pristine tungsten (110) substrate, surface W atom (bonded to 10 W, and to Cl of the adsorbate; level with the adsorbate-free surface's top heavy atom; one of 2 alike) beside the adsorbed product of the step HfCl4 → HfCl3* + Cl*, coverage 0.88 per nm²
functional: r²SCAN ΔSCF on r²SCAN+rVV10 geometries
remark: its lab check passed, but had no case like this; the product may have lower forms
core-level W 4f7/2 binding energy (from the Fermi level, calibrated to one measured line): 31.23 eV
core-level W 4f7/2 binding-energy shift (relative to the substrate's own line): -0.16 eV
initial-state part of the W 4f7/2 shift (relative to the substrate's own line): 0.03 eV
final-state (screening) part of the W 4f7/2 shift (relative to the substrate's own line): -0.19 eV

amorphous Al2O3 between W(110) electrodes with 6.2 more O per nm², W atom (bonded to 1 O at 2.04 Å and 10 W at 2.62 to 3.27 Å; bonded to the added O; 2.2 Å into the electrode from the electrode's outer plane) at interstitial O (3.3 Å into the electrode from the electrode's outer plane) in a stack
functional: LAK ΔSCF on r²SCAN geometries
remark: atoms' shifts narrowly missed their lab check; one small model of the interface; the stack has a lower, rebuilt form
core-level W 4f7/2 binding energy (from the Fermi level, calibrated to one measured line): 31.50 eV
core-level W 4f binding-energy shift (relative to the mean line inside the electrode without the defect): 0.31 eV